Computed values

Within r2SCAN meta-GGA, Ga in place of Ge at the interface of GeO2 on Ge(001) (0.78×10¹⁴ per cm²) (remark: includes band bending; an idealized interface; this method failed its lab check) is found to have a potential step from the dopant (rise of GeO2's bands against Ge's) of 0.38 eV.
As_Si substitutional impurity at the TiN(111)∥Si(111) interface (0.65×10¹⁴ per cm²) was studied in r2SCAN meta-GGA (remark: an idealized interface; this method failed its lab check), where its shift of the electron barrier (doped less clean) equals -0.01 eV.
F-43m GaAs(110) on F-43m SiGe(110) was studied in HSE06 hybrid DFT (remark: not checked against measurements), where its valence offset (film less substrate) equals -0.31 eV and its conduction offset (film less substrate) equals 0.01 eV.
the cubic CdS(110)/tetragonal ZnSnAs2(110) interface was studied in r²SCAN+rVV10, where its work of separation equals 1.31 J/m², its shortest distance across equals 2.35 Å and its interface dipole equals 0.14 eV.
Within r2SCAN meta-GGA, amorphous Si0.7P0.3O2.15 on a GaN substrate (remark: a learned potential made the glass) is found to have an insulator density of 2.165 g/cm³ and an insulator's optical permittivity of 2.098.
the AlxGa1−xSb (x = 0.75)–AlAs1−xSbx (x = 0.75) heterointerface grown on GaSb(001) was studied in HSE06 with spin–orbit coupling, where its electron barrier from the first layer into the second equals -0.194 eV, its hole barrier from the first layer into the second equals 0.224 eV, its calculated first layer's gap equals 1.350 eV and its calculated second layer's gap equals 1.380 eV.
LaRu2 on Ga2AsP(001) was studied in r2SCAN meta-GGA, where its interface energy equals -1.44 J/m².
Within r²SCAN+rVV10, the rhombohedral Y2C(0001)/rhombohedral BaB2O4(11-20) interface (remark: this method failed a lab check: work of separation) is found to have a work of separation of 0.73 J/m².
Within r²SCAN+rVV10 with HSE06 band edges, the orthorhombic CaCl2(100)/rhombohedral Sb2TeSe2(0001) heterojunction is found to have a valence offset (film less substrate) of -3.90 eV and a conduction offset (film less substrate) of 2.64 eV.
NiGe on AlAs(001) was studied in r2SCAN meta-GGA, where its interface energy equals 1.37 J/m².
Within r²SCAN with HSE06 band edges, crystalline Ti3Nb on amorphous Al2O3, interfacial oxygen 4.5 nm⁻² (remark: a learned potential made the glass; doubtful) is found to have a hole barrier of 4.387 eV.
the tetragonal TaMoN(001)/rhombohedral GeSb2Te4(0001) interface was studied in r²SCAN+rVV10 (remark: this method failed a lab check: work of separation), where its work of separation equals 0.73 J/m².